orthorhombic TiSiCSn (Pmm2) by r²SCAN -> D(E) averaged from about 0.2 eV below to about 0.2 eV above EF 0.410 states/eV per atom, ⟨vF⟩ 3.780 10⁵ m/s, spin polarization near EF -33.58 %, largest local magnetic moment (spin contribution) 1.089 μB
monoclinic Ti3IrSi4 (Pm) by WC -> D(E) averaged from about 0.2 eV below to about 0.2 eV above EF 0.557 states/eV per atom
Ge2Si (I4/mmm) by GFN1-xTB (tight binding) (remark: doubtful: it relaxed to a cell whose proportions differ from the given one's by over 8%) -> D(E) averaged from about 0.2 eV below to about 0.2 eV above EF 0.439 states/eV per atom, ⟨vF⟩ 9.155 10⁵ m/s, energy relative to the Pmn21 phase 503.8 meV/atom
orthorhombic KSbCuO3 (Imm2) by LDA -> D(E) averaged from about 0.2 eV below to about 0.2 eV above EF 0.196 states/eV per atom